gaseous SnCl3(dmae)⁻, doublet, anion of: trichloro(2-dimethylaminoethoxo)tin
functional: ωB97X-D3(BJ)
highest Cl Hirshfeld spin population: 0.17
Hirshfeld spin population on the 2-dimethylaminoethoxo ligand: 0.10

gaseous WCl5(NCO)⁻, doublet, anion of: pentachloro(isocyanato)tungsten
functional: ωB97X-D3(BJ)
highest Cl Hirshfeld spin population: 0.06
Hirshfeld spin population on the isocyanato ligand: -0.01

gaseous GeCl3(StBu)⁻, doublet, anion of: (tert-butanethiolato)trichlorogermane
functional: ωB97X-D3(BJ)
highest Cl Hirshfeld spin population: 0.21
Hirshfeld spin population on the tert-butanethiolato ligand: 0.10

gaseous SnCl3(NEt2)⁻, doublet, anion of: trichloro(diethylamido)tin
functional: ωB97X-D3(BJ)
highest Cl Hirshfeld spin population: 0.19
NEt2 Hirshfeld spin population: 0.11